First-principles data

(111)Si/SiO2 structure, Si dangling bond (backed by three Si, a centre of the Pb family) (charge -1; 0.7 Å into the Si from the interface; nearest its centre are Si at 0.0 Å, Si at 2.3 Å and Si at 2.3 Å) in a stack by PBEsol on HSE06 geometries (remark: atoms' shifts narrowly missed their lab check; one small model of the interface) → mean defect-induced chemical shift of the silicon 2p binding energy (initial state, 2 atoms at 3.7 Å from the defect centre) -0.40 eV, initial-state O 1s binding energy shift due to the defect, for a single atom 3.8 Å from the defect centre -0.39 eV, mean defect-induced chemical shift of the silicon 2p binding energy (initial state, 2 atoms at 3.8 Å from the defect centre) -0.36 eV, mean defect-induced chemical shift of the silicon 2p binding energy (initial state, 2 atoms at 3.9 Å from the defect centre) -0.36 eV, initial-state O 1s binding energy shift due to the defect, for a single atom 3.9 Å from the defect centre -0.33 eV, mean defect-induced chemical shift of the silicon 2p binding energy (initial state, 2 atoms at 4.0 Å from the defect centre) -0.40 eV